DFT results

We ran r2SCAN meta-GGA on YHf2NiCu2Al3 (Amm2) and found that its absolute value of eQV_zz/h at the copper nucleus is 17.1 MHz and its maximum copper nuclear quadrupole resonance (NQR) frequency is 8.62 MHz. When antifluorite Rb2Se (Fm-3m) is calculated with r²SCAN+rVV10, the mean Bader atomic volume of rubidium is 31.7 Å³ and the mean Bader atomic volume of selenium is 53.4 Å³. When MnFeZn2 (I4/mmm, #139) is calculated with r2SCAN meta-GGA, the spectral extent of optical hyperbolicity is 0.00 eV and the average interband ε₂ between 800 and 2500 nm is 22. We ran HSE06 hybrid DFT on C20H14F2O3 (P-1) and found that its calculated minimum direct energy gap is 3.96 eV and its calculated electronic band gap Eg with SOC included is 3.95 eV. We ran r2SCAN meta-GGA on Ca2Fe2Si2N (C2/m) and found that its mean local plus induced spin moment per Fe atom is 2.17 Bohr magnetons. We ran r2SCAN meta-GGA on Na3LiRuO5 (P-1, #2) and found that its largest sphere-integrated spin magnetic moment is 0.96 Bohr magnetons. We ran r²SCAN+rVV10 on Ca2CoIr (R3m, #160) and found that its partial DOS of Ca 3d states at EF per eV and Ca atom is 0.25, its partial DOS of Co 3d states at EF per eV and Co atom is 0.48 and its partial DOS of Ir 5d states at EF per eV and Ir atom is 0.29. When Sr3ScTi2O9 (P-3m1, #164) is calculated with r2SCAN meta-GGA, the real part of the relative permittivity at 633 nm is 3.9 and the imaginary part of the dielectric function at 633 nm is 0.05.